Simulation summary

Within ωB97M-V//r2SCAN+rVV10, tris(cyclopentadienyl)lanthanum adsorbed on a full inhibitor layer of aniline (bound by aniline + OH* → C6H6N* + H2O; 4.2 per nm²), less one molecule per cell, on amorphous HfO2 with 6.7 OH per nm² (1.19 nm² cell) (remark: not checked against measurements; one patch of a glass that a learned potential made) is found to have an E_ads of the molecule (negative = bound) of -1.38 eV.
Within optB88-vdW//r2SCAN+rVV10, the reaction [C4H9S]* + Ru(EtCp)(NC4H4) → EtCp* + [C4H9S]Ru(NC4H4) (Ru(EtCp)(NC4H4) = (ethylcyclopentadienyl)(pyrrolyl)ruthenium) at a full inhibitor layer of butanethiol (bound by BuSH → C4H9S* + ½ H2; 5.6 per nm²), less one molecule per cell, on bare TiN(100) surface (1.78 nm² periodic slab model) (remark: not checked against measurements; from a constrained structure, not a true saddle; its electronic state is in doubt; the reference layer relaxed to a lower form) is found to have an energy of the transition state with respect to the separated reactants of 3.84 eV and an activation barrier from the adsorbed state of 4.56 eV.
The reaction O-H* + Ir(MeCp)(chd) → O-Ir(chd)* + MeCpH (Ir(MeCp)(chd) = (1,3-cyclohexadiene)(methylcyclopentadienyl)iridium) on methylated amorphous SiO2 (a model of SiOCH), with 2.8 Si-CH3 and 1.4 OH per nm² (1.45 nm² cell) was studied in rev-vdW-DF2//r2SCAN+rVV10 (remark: not checked against measurements; one patch of a glass that a learned potential made; the slab may have a lower form), where its energy change of reaction from isolated reactants to adsorbed products equals 0.03 eV, its reaction energy from the separated reactants to the separated products equals 1.30 eV, its ΔE_rxn (separated reactants → separated products, surface annealed) equals 1.13 eV and its gaseous product desorption energy equals 1.27 eV.
The reaction WF6 → WF5* + F* at a full inhibitor layer of aniline (bound by aniline → C6H6N* + ½ H2; 2.7 per nm²) on bare tungsten(110) (1.48 nm² periodic slab model) was studied in optB88-vdW//r2SCAN+rVV10 (remark: not checked against measurements; the inhibitors move aside, over an unknown barrier), where its energy change of reaction from isolated reactants to adsorbed products equals -0.90 eV.
The reaction Cu(hfac)2 → Cu(hfac)* + hfac* (Cu(hfac)2 = bis(hexafluoroacetylacetonato)copper) on bare ruthenium(0001) (1.57 nm² periodic slab model) was studied in rev-vdW-DF2//r2SCAN+rVV10 (remark: r2SCAN+rVV10 missed its lab check on barriers; a higher saddle may lie on the way; an unconfirmed saddle), where its energy of the transition state with respect to the separated reactants equals -3.77 eV.
MoCl5 adsorbed on a full inhibitor layer of (dimethylamino)trimethylsilane (bound by SiMe3(NMe2) → SiC5H14N* + ½ H2; 2.0 per nm²), less one molecule per cell, on bare copper(100) (1.01 nm² periodic slab model) was studied in transition-state theory on rev-vdW-DF2//r2SCAN+rVV10 (remark: not checked against measurements; with estimated vibrations), where its Arrhenius E_a for molecular desorption at 400 °C equals 3.35 eV, its lg(k_des/s⁻¹), molecular desorption, T = 250 °C equals -14.7, its lg(k_des/s⁻¹), molecular desorption, T = 400 °C equals -7.5 and its lg(k_des/s⁻¹), molecular desorption, T = 550 °C equals -3.0.